Calculated properties

Formula, Space group, System, Functional, Remark, Result
amorphous SiOCN network in which 11% of the atoms are hydrogen (simulation cell Si₄₀O₄₀N₁₈C₁₀H₁₄), -, "reaction Si-N + NH3 → Si-NH2 + H-N of one molecule with one Si-N bond, at one 1.77 Å bond picked as typical, with the attacked Si bonded to 1 O, 2 N and 1 C, and the leaving N to 3 Si at angles of 107° and 122° to the bond, in the product", r²SCAN+rVV10, the glass is a bond-switching model; other bonds change too, Bader charge on Si at the site of attack 3.04 e; Bader charge of the leaving nitrogen -1.93 e; Bader effective charge of the N atom originating from the molecule -1.80 e; QTAIM charge of the transferred H atom 0.39 e
SiN adsorbed on the Ru(101̄5) surface, -, -, rev-vdW-DF2, -, total net Bader charge summed over the adsorbate atoms -0.24 e; Δφ on adsorption at 1.35 nm² per adsorbate 0.09 eV; top harmonic vibrational frequency of the adsorbed species 725 cm⁻¹
amorphous SiO₂ with 4.1 OH/nm², -, "MoO2Cl2 adsorbed on a full inhibitor layer of 1,3-dimethylimidazol-2-ylidene (bound by IMe + H* → C5H9N2*; 0.7 per nm²), supercell area of 1.45 nm²", optB88-vdW//r²SCAN+rVV10, not checked against measurements; includes a rearrangement of the surface; one patch of a glass that a learned potential made; the slab has a lower form, "energy of molecular adsorption, with negative values meaning bound -1.42 eV"
"Si₀.₅Ge₀.₅(100) with Si–OH and Ge–H on every dimer, alternating sides along the dimer row", -, "surface Si atom (bonded to O and 2 Ge, and to O of the adsorbate; 1.1 Å below the adsorbate-free surface's top heavy atom) beside reacted MoO2Cl2 (split into Cl2MoO (on Ge and H) and O (on Ge and Si)), surface coverage 0.82 nm⁻²", r²SCAN+rVV10, one random arrangement of the alloy; other products may be lower, r(Si-O) 1.62 angstrom; distance from Si to its nearest bonded Ge neighbour 2.41 angstrom; maximum bond distance r_max(Si–Ge) 2.43 angstrom; length of the Si-O bond to the adsorbed species 1.68 angstrom
W + Hg system (two neutral atoms in free space), -, "lowest-energy electronic solution found, interaction potential in units of the bare nucleus–nucleus Coulomb energy", scalar-relativistic r²SCAN, not checked against measurements, screening function Φ(R = 0.45 Å) 0.0411; screening function Φ(R = 0.5 Å) 0.0319; screening function Φ(R = 0.6 Å) 0.0196; screening function Φ(R = 0.7 Å) 0.0127; screening function Φ(R = 0.8 Å) 0.00837; screening function Φ(R = 0.9 Å) 0.00563
monoclinic Ga₂O₃, -, "Be_Ga center, at the 4i position with 4 O nearest neighbours, average bond length 1.85 Å, with elemental reservoirs", HSE06, not checked against measurements, E_form (E_F at midgap) 0.20 eV; equilibrium charge state for a mid-gap Fermi level -1 e; charge-state +3 formation energy (E_F at the VB maximum) -0.40 eV; charge-state +2 formation energy (E_F at the VB maximum) -0.23 eV; charge-state +1 formation energy (E_F at the VB maximum) 0.11 eV; charge-state 0 formation energy (E_F at the VB maximum) 1.08 eV
amorphous In-Ga-Zn oxide (In:Ga:Zn = 5:1:6), -, "O atom (neighbours Ga at 1.88 Å (which has 4 O), Zn at 2.00 Å (4 O), Zn at 2.01 Å (4 O), Zn at 2.18 Å (4 O)), defect-free, quenched sample 1, 1 eV broadening, energy scale calibrated to ZnO's measured peak", LAK with a full core hole on r²SCAN geometries, such values missed their lab check; a learned potential made the glass, "leading-edge position of the O K-edge XAS at σ_abs = 0.25 Mb 532.56 eV; O K-edge XAS intensity-weighted average energy (IWAE, 528–548 eV) 538.50 eV; location of the 1st of 3 maxima in the O K-edge absorption cross-section 534.5 eV; O K-edge absorption peak energy (2nd of 3 peaks) 536.9 eV; energy of the 3rd of 3 absorption maxima at the oxygen K edge 546.8 eV"
Al₇BN₈, No. 8, "Mg_Al center, ordered compound, not a random alloy, Wyckoff site 4b, 4 × N at d_avg = 1.90 Å", DD-RSH-CAM, this method missed its lab check, (3+/2+) defect level above the top of the valence band 0.33 eV; (3+/2+) defect level below the bottom of the conduction band 5.58 eV; (2+/+) defect level above the top of the valence band 1.68 eV; (2+/+) defect level below the bottom of the conduction band 4.24 eV; (+/−) defect level above the top of the valence band 1.80 eV; (+/−) defect level below the bottom of the conduction band 4.11 eV
T-phase (P42/nmc) HfO₂ (001) film with 6 layers of metal ions and vacuum on both sides, -, "3.6 × 3.6 × 5.2 Å cell setting, +1.5% equibiaxial strain, adsorbate-free", LDA on r²SCAN+rVV10 geometries, not checked against measurements, ΔE_bulk of the parent crystal at the same strain vs. the strain-free m-phase (P21/c) 170.0 meV per cation
gas-phase electron-impact dissociative ionization CH₃CCl₃ + e⁻ → Cl⁺ + CH₃CCl₂ + 2e⁻, -, "parent molecule: 1,1,1-trichloroethane", B2GP-PLYP-D3(BJ)//ωB97X-D3(BJ), this method's mean absolute error is over its lab check's limit, thermodynamic threshold energy at 0 K 15.92 eV
Pt(111)/w-Al₀.₆₇Sc₀.₃₃N(0001)/Pt(111) capacitor in short circuit, -, "8 cation planes thick, ordered alloy with zigzag chains of the rarer cation, fcc Pt strained to fit the film, abrupt single-domain model, with 1/3 N added for each outermost cation at its top interface, polarized toward the top interface", r²SCAN+rVV10, not checked against measurements, out-of-plane polarization at the film center normalized to the bulk value 101 %
amorphous InGaZnO4 (cooled at 3 K/ps), -, "Ga atom (with a share of the trapped electrons; neighbours O at 1.88 and 1.88 Å; nearest metal Zn at 2.49 Å; 1.68 Å from the defect) at an O vacancy (charge 0; the missing O was bonded to 1 In, 1 Ga and 2 Zn; nearest metals Ga at 1.7 Å, Zn at 1.7 Å, In at 2.6 Å, Zn at 2.8 Å and Ga at 3.7 Å)", r²SCAN, not checked against measurements; a learned potential made the glass; with the core hole its sign may differ, initial-state Ga 1s core-level shift (CLS) from the mean Ga binding energy in the defect-free film 0.43 eV; initial-state Ga 1s core-level binding energy shift relative to the same atom in the defect-free structure -0.22 eV
Ag + Ba system (two neutral atoms in free space), -, "lowest-lying state found, unrestricted orbitals", scalar-relativistic Hartree-Fock, unlike r2SCAN's, number of excess majority-spin electrons at a distance of 0.6 Å 5; number of excess majority-spin electrons at a distance of 0.7 Å 5; number of excess majority-spin electrons at a distance of 1.3 Å 3; number of excess majority-spin electrons at a distance of 1.4 Å 3; number of excess majority-spin electrons at a distance of 1.5 Å 3; number of excess majority-spin electrons at a distance of 1.6 Å 3
wurtzite ZnO containing 66.7 at.% magnesium relative to total cations, -, "(0001) film, +2% epitaxial strain, one Mg₃₂Zn₁₆O₄₈ SQS supercell", r²SCAN, not checked against measurements, stiffened longitudinal acoustic velocity along c 6.73 km s⁻¹
clean α-Al₂O₃(0001) surface, -, "ordered monolayer of the thiol C12H26S (R-SH → RS* + H*, R = dodecyl, H* on a surface anion), 2.56 × 10¹⁴ molecules/cm², 1 per cell", r²SCAN+rVV10 on rev-vdW-DF2 geometries, not checked against measurements, monolayer formation energy per molecule from the uncoated substrate and the vapor (negative values favorable) -2.43 eV
bcc W, -, Au_W center, RPBE, the same calculation in PBEsol missed its lab check, "elastic dipole P, with P_ij = P δ_ij (positive for expansion of the host) 3.3 eV"
a (100) superlattice of rutile TiO2 and ZrO2, -, "5 and 1 cation planes in turn, stress-free, space group P2, the ideal rutile cell's axes", LDA, "not checked against measurements; the rutile cell can't hold a distortion that may lower it; functionals disagree on how polar it is; the cell is polar, so this may be a frozen ferroelectric's response; its symmetry isn't settled; undoped rutile TiO2 comes out much too soft", ionic dipole moment per unit volume from formal charges 3.0 μC/cm²
"aq. H₂O₂ oxidation of Ga(OH)₂(H₂O)-SbH₂ (Ga-Sb bond, GaSb cluster model)", -, "extra explicit H2O: 3, etchant: 1 mol/L, path: alternative to lowest found, mechanism: multistep oxidation", LC-ωPBE-D3(BJ)/SMD//B3LYP-D4, "this method missed its lab check; a closed shell was kept, though an open one is lower; the metal has fewer neighbors than in many solids, so may react far more easily than its film; the metal may hold too few waters; ωB97M-V's barriers on metals are below measured ones", Gibbs energy of activation at 25 °C taken as the largest increase from the reactants or any preceding minimum 142.7 kJ/mol
substitutional S at the Co site 0.1 Å below the Co/Si-terminated CoSi(100) surface, -, structural relaxation displaces sulfur from the site, BEEF-vdW on rescaled rev-vdW-DF2 geometries, "the same calculation in rev-vdW-DF2 missed its lab check on pure metals; the clean slab may be magnetic; metastable, as the impurity lies lower away from the site", E_f(S_Co) referenced to H₂S(g) − H₂(g) and to FM bulk Co -0.02 eV
(110) bcc Mo/(001) B20 RhSi stack, -, "stacking from bottom to top, 6:2 coincidence cell, strain ≤ 2.5%, close-packed rows rotated by 13° from one crystal to the next", r²SCAN + Landauer transport, "this method missed its lab check on sharp joins of pure metals; an idealized interface; sensitive to the cell, as the crystal has few channels", AR 17.3 fΩ m²; mean electron reflectivity seen from the lower Mo 96.2 %; ⟨R⟩ from the top RhSi side 54.5 %; Landauer conductance divided by cross-sectional area 0.04356 ×10¹⁵ S/m²
gaseous Te(NH2), -, name: amidotellurium, ωB97X-D3(BJ), -, internuclear separation R(Te–N) 1.966 angstrom
"thermal ALD of Ir on Ir(111) from IrCp(CO)2, then N2O", -, "doses: 10 Pa for 2 s then 100 Pa for 10 s, with 5 s purges", a mean-field microkinetic model on RPBE//rev-vdW-DF2 (worse than guessing on published processes), "this model missed its lab check; the precursor already loosens a ligand as it lands; the model has no sink for the precursor's carbon, so any that stays limits growth; no growth of Ir, with solid C favoured; that may be false, as this functional puts deposition too far uphill; not yet steady", "net GPC (Ir, 100 °C) 0.020 atoms/nm²"
"indium zinc oxide (amorphous, 1 In per 3 Zn)", -, "O atom (bonded to 1 In and 3 Zn; 3.73 Å from the defect) at interstitial H (charge -1; as a hydroxyl; nearest metals Zn at 2.2 Å, In at 2.4 Å, Zn at 2.5 Å, In at 2.6 Å and Zn at 2.6 Å)", LAK on r²SCAN geometries, "such values missed their lab check; a learned potential made the glass; it may ionize in a larger cell; metals trap two of the electrons, and in HSE06 such forms are almost never as stable as charge +1; includes a lasting rearrangement of the glass", C_Q(¹⁷O) 1.01 MHz
gaseous WO2S, -, name: dioxosulfidotungsten, binary-encounter-Bethe (BEB) theory on Hartree-Fock orbitals with an ωB97M-V threshold, not checked against measurements; Hartree-Fock's electronic state may differ from DFT's, total cross section for ionization by electron impact at 10 eV 0.0205 Å²; total cross section for ionization by electron impact at 12 eV 0.463 Å²; total cross section for ionization by electron impact at 15 eV 1.55 Å²; total cross section for ionization by electron impact at 20 eV 3.84 Å²; total cross section for ionization by electron impact at 30 eV 6.96 Å²; total cross section for ionization by electron impact at 50 eV 9.52 Å²